Calculated properties

| crystal | system | functional | remark | surface binding energy of the solute relative to a substitutional site in bulk Ir, negative for binding, for the site inherited from the cleaved boundary [eV] |
|---|---|---|---|---|
| phosphorus at the Σ7 (321)[-111] symmetric tilt grain boundary in fcc iridium | solute coverage of one atom per 0.83 nm² | r²SCAN | not checked against measurements | -2.82 |